{"compound": "ZnPdCl5", "space_group": "I-4", "method": "GGA-PBE", "magnetic moment per atom [Bohr magnetons per atom]": 0.00}
{"compound": "TlFeS2", "space_group": "C2/m", "method": "r2SCAN+rVV10", "magnetic moment per atom [Bohr magnetons per atom]": 0.00}
{"compound": "cubic rubidium lead trifluoride", "method": "r2SCAN+rVV10", "magnetic moment per atom [Bohr magnetons per atom]": 0.00}
{"compound": "ammonia gallane", "space_group": "R3m", "method": "HSE06+D3", "magnetic moment per atom [Bohr magnetons per atom]": 0.00}
{"compound": "K2TeS2", "space_group": "Cmc21", "method": "r2SCAN+rVV10", "magnetic moment per atom [Bohr magnetons per atom]": 0.00}
{"compound": "CsBiTa2O7", "space_group": "Pmc2_1", "method": "r²SCAN", "magnetic moment per atom [Bohr magnetons per atom]": 0.00}
{"compound": "GaGe3Si6", "space_group": "I-4m2", "method": "r²SCAN", "magnetic moment per atom [Bohr magnetons per atom]": 0.00}
{"compound": "ScC2O3", "space_group": "P-1", "method": "r2SCAN+rVV10", "magnetic moment per atom [Bohr magnetons per atom]": 0.00}
{"compound": "Ni2InSbO6", "space_group": "R3", "method": "r2SCAN+U", "magnetic moment per atom [Bohr magnetons per atom]": 0.00}
{"compound": "scandium(II) chloride", "space_group": "R3m", "method": "GGA-PBEsol", "remark": "the magnetic order is undecided", "magnetic moment per atom [Bohr magnetons per atom]": 0.32}
{"compound": "ordered Hf0.5Ti0.5B2", "space_group": "P6/mmm", "method": "r²SCAN", "magnetic moment per atom [Bohr magnetons per atom]": 0.00}
{"compound": "SiICl", "space_group": "P2_1/m", "method": "r2SCAN+rVV10", "magnetic moment per atom [Bohr magnetons per atom]": 0.00}
{"compound": "ThIr2Zn2", "space_group": "I4/mmm", "method": "r²SCAN", "magnetic moment per atom [Bohr magnetons per atom]": 0.00}
{"compound": "KLi2Hg3", "space_group": "P6/mmm", "method": "r²SCAN", "magnetic moment per atom [Bohr magnetons per atom]": 0.00}
{"compound": "K3LiTi2O6", "space_group": "C2/m", "method": "HSE06", "magnetic moment per atom [Bohr magnetons per atom]": 0.00}
{"compound": "NaHg2InO4", "space_group": "P-3m1", "method": "r²SCAN", "magnetic moment per atom [Bohr magnetons per atom]": 0.00}
{"compound": "Li3Ca2MgAs3", "space_group": "R3m", "method": "r2SCAN+rVV10", "magnetic moment per atom [Bohr magnetons per atom]": 0.00}
{"compound": "ThTe2I2", "space_group": "C2/m", "method": "r2SCAN+rVV10", "magnetic moment per atom [Bohr magnetons per atom]": 0.00}
{"compound": "RbCuMgSe2", "space_group": "I-4m2", "method": "HSE06", "magnetic moment per atom [Bohr magnetons per atom]": 0.00}
{"compound": "CsCl-type OsAl", "method": "r²SCAN", "magnetic moment per atom [Bohr magnetons per atom]": 0.00}
{"compound": "Cs2Sn2O3", "space_group": "Pnma", "method": "r2SCAN+rVV10", "magnetic moment per atom [Bohr magnetons per atom]": 0.00}
{"compound": "CaMgAs2O7", "space_group": "C2", "method": "r2SCAN+rVV10", "magnetic moment per atom [Bohr magnetons per atom]": 0.00}
{"compound": "LaPtSb", "space_group": "F-43m", "method": "r²SCAN", "magnetic moment per atom [Bohr magnetons per atom]": 0.00}
{"compound": "Sr2AuN", "space_group": "Cmcm", "method": "rev-vdW-DF2", "magnetic moment per atom [Bohr magnetons per atom]": 0.00}
{"compound": "titanium(II) telluride", "space_group": "P4/nmm", "method": "GGA-PBEsol", "magnetic moment per atom [Bohr magnetons per atom]": 0.00}
{"compound": "ThNCl", "space_group": "P4/nmm", "method": "r2SCAN+D4", "magnetic moment per atom [Bohr magnetons per atom]": 0.00}
{"compound": "LiTi3N4", "space_group": "R-3m", "method": "r²SCAN", "magnetic moment per atom [Bohr magnetons per atom]": 0.00}
{"compound": "PaNi2", "space_group": "Fd-3m", "method": "r²SCAN", "magnetic moment per atom [Bohr magnetons per atom]": 0.00}
{"compound": "YBiTa2O8", "space_group": "P2", "method": "r2SCAN+rVV10", "magnetic moment per atom [Bohr magnetons per atom]": 0.00}
{"compound": "MgHfCdB3", "space_group": "P-3m1", "method": "r²SCAN", "magnetic moment per atom [Bohr magnetons per atom]": 0.00}
{"compound": "SiOTe", "space_group": "Cmc2_1", "method": "r2SCAN+rVV10", "magnetic moment per atom [Bohr magnetons per atom]": 0.00}
{"compound": "Y2BeN2S", "space_group": "R-3m", "method": "r²SCAN", "magnetic moment per atom [Bohr magnetons per atom]": 0.00}